Calculated properties

Within MACE-MPA-0 (machine-learned potential), a neutral La-on-Ca antisite in La₂MgCa (space group P4mm) (32 atoms per supercell, pure elements as reference) is found to have a formation enthalpy of 0.01 eV.

Within DFT-PBEsol, ordered Cd₀.₈Hg₀.₂Se₀.₂Te₀.₈ (space group I4̄) (remark: doubtful: the gap is so narrow that the bands may be inverted) is found to have a harmonic average of the effective mass of holes over crystal directions of 0.081 mₑ.

A Bi dopant on a S site (site 1 of 3) in Li₂B₂S₅ (space group Cmcm) (on 1 of 30 sublattice sites) was studied in r²SCAN+D4 (remark: doubtful), where its calculated largest gap near E_F equals 1.096 eV.

Within HSEsol, the (001) surface plane of RuNbP (space group Pnma) (3.6 Å thick) is found to have an average DOS within approximately ±0.2 eV of the Fermi level of 0.601 states/eV per atom.

Within DFT-r2SCAN, a neutral In-site vacancy (site 4 of 4) in AlGa₂In₄P₇ (space group R3m) (42-site supercell) is found to have a mean outward relaxation of the nearest neighbours around the defect of -0.187 angstrom and a maximum atomic displacement in the host lattice of 0.282 angstrom.

A Cd dopant on an In site in In₂RaP₂ (space group P6₃/mmc) (on 1 of 12 sublattice sites) was studied in CAM-B3LYP, where its calculated largest gap near E_F equals 0.809 eV and its calculated highest occupied to lowest unoccupied eigenvalue gap equals 0.000 eV.

Nb₁₂TiTa₂ (space group I4/m) was studied in SevenNet-0 (machine-learned potential), where its θ_D from elastic constants equals 116.4 K.

Within DFT-HSE06, the (101) surface plane of CuMgBa (space group P4/nmm) (7.8 Å thick) is found to have a calculated E_g of 0.00 eV.